We ran RPA on LB4 (Li₂B₄O₇) (I4₁cd) (r2SCAN-optimized structure) and found that its cohesion energy is 5.90 eV per atom.

We ran DFT (r2SCAN) on Pb3BiV3O12 (Cc) and found that its cohesion energy is 5.20 eV per atom.

When B2 AuY (Pm3̄m) is calculated with DFT (r2SCAN), the cohesion energy is 4.69 eV per atom.

When rubidium hexafluorozirconate (Rb₂ZrF₆) (P3̄m1) is calculated with DFT (r2SCAN), the cohesion energy is 5.06 eV per atom.

When FeB-type titanium monosilicide is calculated with DFT (r2SCAN), the cohesion energy is 5.46 eV per atom.

We ran DFT (r2SCAN) on cubic Laves phase ytterbium dialuminide and found that its cohesion energy is 3.58 eV per atom.

When pyrophanite (manganese metatitanate) is calculated with DFT (r2SCAN), the cohesion energy is 6.10 eV per atom.

We ran r²SCAN+rVV10 on perovskite sodium trifluoromanganate and found that its cohesion energy is 4.41 eV per atom.

When the Pd-Zr-Ga compound Pd₂ZrGa (Fm3̄m) is calculated with r²SCAN+rVV10, the cohesion energy is 5.23 eV per atom.

We ran r²SCAN+rVV10 on SrNa₂GeS₄ (R3c) and found that its cohesion energy is 3.97 eV per atom.

We ran diffusion Monte Carlo on orthorhombic disilver sulfate (r2SCAN-optimized structure) and found that its cohesion energy is 3.78 eV per atom.

When thallium silver telluride (TlAgTe₂) (I4̄m2) is calculated with r²SCAN+rVV10, the cohesion energy is 2.67 eV per atom.